First-principles data

Formula	Space group	Case	Theory	Result
arsenopyrite-type RhP2	P21/c	-	HSE06	magnetization M 0.00 μB per atom
Mg1 Se3 Zn2	#36	temperature: 600, bands: hse06, carriers: electrons, doping: 19	perturbation theory (r2SCAN)	electronic contribution to the dielectric constant as entered in AMSET 5.5
(112)-oriented Ag1 Ba1 In2 Sn1 surface	#107	-	r2SCAN	surface energy σ 0.58 J/m^2
Nb5 Ta6	#12	-	r2SCAN+rVV10	middle principal plasma frequency normalised by the highest 0.96; flat-surface solar absorptance 31 %; luminous transmittance in daylight (10 nm film) 33 %; LSPR quality factor −ε′/ε″ (λ = 633 nm) 0.33; reflectivity at 633 nm 51 %; polarization contrast in reflectance at 633 nm 3 points
InSb4Te7	P-3m1	-	r2SCAN+rVV10	plasma frequency ω$_p$ along a 1.66 eV; plasma frequency along the b axis 1.66 eV; c-axis plasma frequency 0.87 eV; ħω_p (largest principal component) 1.66 eV
Al1 Bi1 Cd1 Te1	#29	-	r2SCANh	magnetization M 0.00 μB per atom
Ga2 Ge1 Mg1 N4	#121	-	r2SCAN+rVV10	magnetization M 0.00 μB per atom
Sr2RuTaO6	P21/c	gap: own, wavelength: 365, period: 100, width: 30, height: 150	Meep, on r2SCAN	wire grid polarizer contrast ratio at 365 nm 11.6 dB; optical transmission through the wire-grid polarizer (WGP) at 365 nm 75 %